crystal  case  functional  remark  energy below the CB edge at which the formation energies of the most stable +1 site and the most stable -1 site cross (hydride only for charge -1) [eV]  thermodynamic (+1/-1) level measured downwards from the conduction band minimum, with the site optimized separately for each charge state [eV]
hydrogen interstitial in low-density a-InGaZnO4 with a density of 4.75 g cm⁻³  model 7 (168 atoms/cell)  HISS  a learned potential made the glass; not checked against measurements  -0.30  0.21